When V₂WFe₂ (space group R3̄m) is calculated with PBEsol, the lowest zone-center optical phonon frequency (negative if imaginary) is 197.6 cm^-1.

We ran PET-MAD-S 1.6 (machine-learned potential) on InGaAlSb3 (space group P3m1) and found that its lowest zone-center optical phonon frequency (negative if imaginary) is 36.38 cm^-1.

We ran PBEsol on PbTi2SnO6 (space group Fm-3m) and found that its lowest zone-center optical phonon frequency (negative if imaginary) is -169.8 cm^-1.

When SrPdF₆ (space group R3̄m) is calculated with PET-MAD-S 1.6 (machine-learned potential), the lowest zone-center optical phonon frequency (negative if imaginary) is -96.02 cm^-1.